Calculated properties

As1 La2 Ni1 [Cmcm]
functional: r²SCAN+rVV10
interband ε2 (3 eV): 10
interband ε2 (5 eV): 6.1

Y1 Zr5 [Cm]
functional: DFT (r2SCAN)
interband ε2 (3 eV): 15
interband ε2 (5 eV): 7.0

Ag2 Mg3 Pt1 [P-3m1]
functional: DFT (r2SCAN)
interband ε2 (3 eV): 5.9
interband ε2 (5 eV): 3.1

SrCuAl [P4/nmm]
functional: DFT (r2SCAN)
interband ε2 (3 eV): 4.5
interband ε2 (5 eV): 4.4